Simulation summary

Calculations on the carbon self-interstitial in 4H-silicon carbide (total spin moment of 2 μB in the 0 charge state and 1 μB in the -1 charge state, with a metastable structure in the -1 charge state) with HISS (remark: the spin is unsure; such values missed their lab check) yield a free-to-bound emission linewidth at 0 K (hole capture in charge state -1) of 0.45 eV.
With HISS, we obtain for phosphorus at the hafnium position in monoclinic hafnium oxide (spin magnetic moments of 1 and 0 μB in charge states 0 and -1, respectively) (remark: one charge is never the lowest (negative U); such values missed their lab check) an emission linewidth at 0 K for electron capture by the 0 charge state of 0.67 eV.
With r2SCAN, we obtain for a vacancy on the aluminum sublattice in α-alumina (total spin moment of 2 μB in the -1 charge state and 1 μB in the -2 charge state, with a metastable structure in the -1 charge state) (remark: less sure for a partly filled level; such values missed their lab check) an emission linewidth at 0 K for electron capture by the -1 charge state of 0.55 eV.
Calculations on a defect pair of a vacancy on the oxygen sublattice and aluminum at the gallium position in InGaZnO4 (IGZO) in P2/m (with an ordered cation distribution, O site with local environment 1 Ga + 3 In, mean neighbour distance 2.15 Å, net spin moment 1 μB when the charge is +1 and 0 μB when it is 0, in a metastable geometry when it is 0) with HISS (remark: one charge is never the lowest (negative U); the pair isn't bound at some charges; such values missed their lab check) yield a free-to-bound emission linewidth at 0 K (hole capture in charge state 0) of 0.47 eV.
Calculations on Al on Si's site next to a vacancy of Si in diamond cubic Si in Fd-3m (net spin 0 μB at charge +1 and 1 μB at charge 0) with DD-r2SCAN (remark: such values missed their lab check) yield an emission linewidth at 0 K for electron capture by the +1 charge state of 0.08 eV and a free-to-bound emission linewidth at 0 K (hole capture in charge state 0) of 0.04 eV.
Calculations on rhodium at the silicon position in β-silicon nitride (spin magnetic moments of 2 and 3 μB in charge states -1 and -2, respectively) with DD-r2SCAN (remark: such values missed their lab check) yield an emission linewidth at 0 K for electron capture by the -1 charge state of 0.57 eV and a free-to-bound emission linewidth at 0 K (hole capture in charge state -2) of 0.52 eV.
Calculations on molybdenum at the gallium position in GaN (gallium nitride) (spin magnetic moments of 1 and 2 μB in charge states +2 and +1, respectively) with HISS (remark: such values missed their lab check) yield an emission linewidth at 0 K for electron capture by the +2 charge state of 0.51 eV and a free-to-bound emission linewidth at 0 K (hole capture in charge state +1) of 0.50 eV.
Calculations on a substitutional oxygen atom in Ge (germanium) (spin magnetic moments of 0 and 1 μB in charge states 0 and -1, respectively) with HISS (remark: it has rearranged away from the named sites; such values missed their lab check) yield an emission linewidth at 0 K for electron capture by the 0 charge state of 0.09 eV and a free-to-bound emission linewidth at 0 K (hole capture in charge state -1) of 0.09 eV.
Calculations on Te on O's site in monoclinic ZrO2 in P21/c (on the O site with 3 Zr neighbours at a mean 2.09 Å, net spin 1 μB at charge +1 and 0 μB at charge 0) with r2SCAN (remark: it has rearranged away from the named sites; one charge is never the lowest (negative U); such values missed their lab check) yield an emission linewidth at 0 K for electron capture by the +1 charge state of 0.48 eV.